Calculated properties

SiO2 (amorphous, surface OH: 4.1 nm⁻²), band of the bend of OH bonded to Si (mixed with the bend of OH bonded to Ru and Si; the lower in wavenumber of 2 such; one mode per cell) at the reacting site before the step O-H* + O-Ru(EtCp)* → (O)2Ru* + EtCpH (earlier: Ru(EtCp)(dmpd) binds at O-H and loses dmpd as Hdmpd; dmpd = 2,4-dimethylpentadienyl), 1.5 nm² surface cell / rev-vdW-DF2 (remark: such values missed their lab check in r2SCAN+rVV10; one small patch, and a learned potential made the glass) / harm. freq.: 951 cm⁻¹
HfO2 (amorphous, surface OH: 6.7 nm⁻²), band of the O-H stretch of weakly hydrogen-bonded OH bonded to two Hf (one mode per cell) at the reacting site after the step O-H* + SiMe3(NMe2) → O-SiMe3* + HNMe2, 1.2 nm² surface cell / r2SCAN+rVV10 (remark: such values missed their lab check in r2SCAN+rVV10; one small patch, and a learned potential made the glass; the product may have lower forms) / harm. freq.: 3802 cm⁻¹ / ω_harm (D in place of H): 2768 cm⁻¹
bare amorphous InGaZnO4, band of the rock of CH3 bonded to Al (the higher in wavenumber of 2 such; one mode per cell) at the reacting site after the step AlMe2* → AlMe* + Me* (earlier: AlMe3 monomer dissociates at its bond to Me), 1.2 nm² cell / PBEsol (remark: such values missed their lab check in r2SCAN+rVV10; one small patch, and a learned potential made the glass; the product may have lower forms) / harm. freq.: 682 cm⁻¹
bare Mo(110), band of the symmetric C-H stretch of CH3 bonded to Si (one mode per cell) at the reacting site before the step Cl* + SiMe3* → SiMe3Cl (earlier: SiMe3Cl dissociates at its bond to Cl), 1.1 nm² cell / r2SCAN+rVV10 (remark: such values missed their lab check in r2SCAN+rVV10) / harm. freq.: 2993 cm⁻¹ / Morse estimate of the anharmonic vibrational wave number: 2864 cm⁻¹ / ω_harm (D in place of H): 2149 cm⁻¹
pristine Ru(0001) slab, band of the symmetric Ru-C stretch of CH3 bonded to three Ru (2 modes per cell) at the reacting site before the step AlMe2* → AlMe* + Me* (earlier: AlMe3 monomer dissociates at its bond to Me), 1.0 nm² surface cell / PBEsol (remark: such values missed their lab check in r2SCAN+rVV10; one Me had left the Al atom beforehand, which the equation doesn't show; other bonds also changed, which the equation doesn't show) / intensity-weighted ⟨ν̃_harm⟩: 407 cm⁻¹
β-Si3N4(0001) with surface densities of 6.0 nm⁻² for NH2 and 6.0 nm⁻² for NH, band of the antisymmetric Si-C stretch of CH3 bonded to Si (mixed with the rock of CH3 bonded to Si; 2 modes per cell) at the reacting site after the step N-H* + SiMe3Cl → N-SiMe3* + HCl, 1.5 nm² surface cell / rev-vdW-DF2 (remark: such values missed their lab check in r2SCAN+rVV10; the product may have lower forms; less sure, as it couples to atoms that were held) / intensity-weighted ⟨ν̃_harm⟩: 673 cm⁻¹
pristine Ir(111) slab, gain peak (mostly the C-H stretch of CH bonded to two C and Ir; the higher in wavenumber of 2 such) in the infrared difference spectrum (after less before, reacting groups only, field normal to the surface, 20 cm-1 line width) of the step RuCp2 → Ru(C5H5)* + C5H5*, 1.0 nm² surface cell / r2SCAN+rVV10 (remark: such values missed their lab check in r2SCAN+rVV10; the product may have lower forms) / harm. freq.: 3179 cm⁻¹
clean 2×1-reconstructed Si0.5Ge0.5(001) surface, band of the Si-H stretch of SiH3 bonded to Si (the higher in wavenumber of 2 such; 2 modes per cell) at the reacting site after the step Si2H6(g) → Si2H5* + H* (at the two atoms of one dimer (bare Si and bare Si)), 2.5 nm² surface cell / PBEsol (remark: the product may have lower forms) / intensity-weighted ⟨ν̃_harm⟩: 2134 cm⁻¹
bixbyite Sc2O3, H interstitial, charge -1, C3 symmetry, local vibrational mode: the 2nd highest of 2 / r2SCAN / harm. freq.: 965 cm⁻¹ / harmonic frequency calculated in the 80-atom host supercell with one k-point: 934 cm⁻¹ / harmonic frequency with the defect's H replaced by D: 736 cm⁻¹
cubic Y2O3 [Ia-3], Al on Y's site next to Hf on Y's site, charge -1, C1 symmetry, local vibrational mode: the highest of 2 found about its light atoms, mainly a stretch of O-Al / HSE06 at r2SCAN's lattice (remark: its lab check passed, but had no case like this) / harm. freq.: 735 cm⁻¹